Compound  Symmetry  Method  Result
Ca2MgGa4Al3  P-4m2  r²SCAN  imaginary dielectric function ε2 (interband only) at 0.5 eV 28; imaginary dielectric function ε2 (interband only) at 0.75 eV 21; imaginary dielectric function ε2 (interband only) at 1 eV 13; imaginary dielectric function ε2 (interband only) at 1.25 eV 20; imaginary dielectric function ε2 (interband only) at 1.5 eV 26; imaginary dielectric function ε2 (interband only) at 2 eV 30
Hf2Ta2Ir  I4/mmm  r²SCAN  imaginary dielectric function ε2 (interband only) at 0.5 eV 76; imaginary dielectric function ε2 (interband only) at 0.75 eV 69; imaginary dielectric function ε2 (interband only) at 1 eV 51; imaginary dielectric function ε2 (interband only) at 1.25 eV 32; imaginary dielectric function ε2 (interband only) at 1.5 eV 20; imaginary dielectric function ε2 (interband only) at 2 eV 20
La3Mg7Ir4  C2/m  r²SCAN  imaginary dielectric function ε2 (interband only) at 3 eV 14; imaginary dielectric function ε2 (interband only) at 5 eV 5.6
NbRu2Zn  P4/mmm  r²SCAN  imaginary dielectric function ε2 (interband only) at 3 eV 27; imaginary dielectric function ε2 (interband only) at 5 eV 13